First-principles data

Task: estimate the HSE06 hybrid DFT result for CsCuPS4 (space group I4/mcm).
Answer: calculated band gap 2.0 eV

Q: What does r2SCAN meta-GGA give for Ti3Pt2Si3 (space group Cmcm)?
A: The mean interband ε2 from 800 to 2500 nm is 33.

Task: estimate the r²SCAN shifted to the HSE06 gap result for FrAsBrF3 (space group C2/m).
Answer: refractive index at long wavelengths 1.72, electronic permittivity 2.94, refractive index at 589 nm 1.75, birefringence at long wavelengths 0.126, birefringence at 589 nm 0.147 and Abbe number 28

Task: estimate the r2SCAN meta-GGA result for Ir5B4 (space group P6_3/mmc).
Answer: absorption of a small sphere in water (400 to 700 nm) 13 μm²/μm³ and absorption of a small sphere in water (700 to 1350 nm) 5.1 μm²/μm³

Task: estimate the r²SCAN+U result for MnCr3O8 (space group Cmc2_1).
Answer: mean spins with what they induce (Mn) 3 μB

Q: What does r2SCAN meta-GGA give for BaIr6Ga12 (space group R-3m)?
A: The nearest neighbours (Ir–Ga) is 2.50 Å and the nearest neighbours (Ba–Ga) is 3.34 Å.

Task: estimate the r²SCAN+rVV10 result for the Mössbauer hyperfine parameters of 121Sb in BaSn4Sb2 (space group R-3m).
Answer: isomer shift against InSb (Sb) -0.71 mm/s, quadrupole coupling (Sb) 0.27 mm/s, field gradient Vzz (Sb) -0.62 ×10²¹ V/m² and field gradient's asymmetry (Sb) 0.00

Task: estimate the r2SCAN meta-GGA result for EuAg2SiS4 (space group I222).
Answer: electron mass (along a) 0.22 m_e, electron mass (along b) 0.34 m_e and electron mass (along c) 0.50 m_e

Q: What does r2SCAN meta-GGA give for Mn2Pd5Ga (space group Pbam)?
A: The magnetisation is 0.92 T and the spin polarisation at Fermi level is 50 %.

Q: What does r²SCAN+rVV10 give for NaLiSnBr4 (space group Imma)?
A: The electron density of states mass is 1.0 m_e, the effective density of conduction states at 300 K is 2.6e+19 per cm³, the distance to the next conduction band is 0.41 eV, the hole mass is 1.2 m_e, the hole density of states mass is 1.5 m_e and the effective density of valence states at 300 K is 4.6e+19 per cm³.

Q: What does r²SCAN+rVV10 give for C28H14Cl2N4 (space group P-1)?
A: The electrons per atom (filled shells, C 2p) is 2.6, the band centre from the valence band top (filled shells, C 2p) is -5.54 eV, the electrons per atom (filled shells, H 1s) is 0.7, the band centre from the valence band top (filled shells, H 1s) is -6.43 eV, the electrons per atom (filled shells, N 2p) is 3.5 and the band centre from the valence band top (filled shells, N 2p) is -4.02 eV.

Q: What does r2SCAN meta-GGA give for Sr6AgIn5 (space group Cmmm)?
A: The energy of formation is -0.5 eV per atom.

Task: estimate the HSE06 hybrid DFT result for Cm(OH)2Br (space group P2_1/m).
Answer: calculated band gap 5.5 eV

Task: estimate the r2SCAN meta-GGA result for Sc8C2O (space group C2/m).
Answer: nearest neighbours (Sc–C) 2.21 Å and nearest neighbours (Sc–O) 2.22 Å

Q: What does r2SCAN meta-GGA give for TaPt2 (space group Cmcm)?
A: The mean Bader charge (Ta) is 1.81 e and the mean Bader charge (Pt) is -0.90 e.

Task: estimate the r²SCAN+U result for dysprosium chromate(V) (space group I4_122).
Answer: field gradient Vzz (Cr) 10.6 ×10²¹ V/m², field gradient's asymmetry (Cr) 0.26, quadrupole coupling size (Cr) 38.3 MHz, highest NQR line (Cr) 19.4 MHz, field gradient Vzz (O) -4.26 ×10²¹ V/m² and field gradient's asymmetry (O) 0.97

Task: estimate the r²SCAN+rVV10 result for C11H11FO2 (space group P21).
Answer: elastic constant (C46) 1.3 GPa

Q: What does r²SCAN+rVV10 give for C2H13NO12Se2U (space group P-1)?
A: The electrons per atom (filled shells, Se 4p) is 1.4 and the band centre from the valence band top (filled shells, Se 4p) is -5.20 eV.

Q: What does r2SCAN meta-GGA give for Y3Pt2AgIn3 (space group P-62m)?
A: The plasma frequency is 3.87 eV, the rms Fermi velocity is 5.48 ×10⁵ m/s, the resistivity times mean free path is 19.7 ×10⁻¹⁶ Ω m², the lowest plasma frequency is 2.88 eV, the highest plasma frequency is 5.32 eV and the resistivity times mean free path along best axis is 11.3 ×10⁻¹⁶ Ω m².

Task: estimate the r2SCAN meta-GGA result for Mg2Pd3In2 (space group R-3m).
Answer: interband ε2 (0.5 eV) 74, interband ε2 (0.75 eV) 54, interband ε2 (1 eV) 27, interband ε2 (1.25 eV) 24, interband ε2 (1.5 eV) 19 and interband ε2 (2 eV) 8.9

Task: estimate the r²SCAN shifted to the HSE06 gap result for ZnSnF4 (space group C2/c).
Answer: refractive index at long wavelengths 1.75, electronic permittivity 3.07, refractive index at 589 nm 1.79, birefringence at long wavelengths 0.014, birefringence at 589 nm 0.013 and Abbe number 26

Q: What does r2SCAN meta-GGA give for V4W (space group R-3m)?
A: The wavelength (dip in reflectance) is 430 nm and the reflectance (dip in reflectance) is 52 %.

Q: What does HSE06 hybrid DFT give for K2TlInCl6 (space group R3)?
A: The calculated band gap is 3.9 eV.

Task: estimate the r2SCAN meta-GGA result for TiPdZn (space group P6_3/mmc).
Answer: energy of formation -0.5 eV per atom

Task: estimate the r²SCAN+rVV10 result for Cs2MnSiSe4 (space group Fddd).
Answer: quadrupole coupling size (Mn) 15.3 MHz, highest NQR line (Mn) 4.56 MHz, field gradient Vzz (Si) 0.188 ×10²¹ V/m², field gradient's asymmetry (Si) 0.35, field gradient Vzz (Se) 25.4 ×10²¹ V/m² and field gradient's asymmetry (Se) 0.36

Task: estimate the r²SCAN+rVV10 shifted to the HSE06 gap result for NaCaLaCl6 (space group P-31c).
Answer: refractive index at 589 nm (across c) 1.70 and refractive index at 589 nm (along c) 1.67

Task: estimate the r2SCAN meta-GGA result for HfNiB4 (space group Pbam).
Answer: states at the Fermi level per eV per atom of its element (Hf 5d) 0.32, states at the Fermi level per eV per atom of its element (Ni 3d) 0.73 and states at the Fermi level per eV per atom of its element (B 2p) 0.16

Task: estimate the r2SCAN meta-GGA result for Pd3CuGa2 (space group Ibam).
Answer: energy of formation -0.5 eV per atom

Q: What does r2SCAN meta-GGA give for VCr2Si (space group Ama2)?
A: The elastic constant (C44) is 164 GPa, the elastic constant (C55) is 144 GPa and the elastic constant (C66) is 145 GPa.

Task: estimate the r2SCAN meta-GGA result for ZrMnGa5 (space group P4/mmm) (remark: metallic, and in good metals electrons carry most of the heat).
Answer: bulk over shear modulus 1.84, longitudinal sound speed 4.85 km/s, transverse sound speed 2.72 km/s, mean sound speed 3.03 km/s, Debye temperature 353 K and minimum lattice thermal conductivity 0.88 W/(m K)

Task: estimate the r2SCAN meta-GGA result for BiCuF5 (space group C2/c).
Answer: electron mass (at 4° from the normal to the bc plane) 1.9 m_e, electron mass (at 4° from c) 11 m_e and electron mass (along b) 23 m_e

Task: estimate the HSE06 hybrid DFT result for EuAsO2Br (space group P2_1/m).
Answer: calculated least direct gap 2.45 eV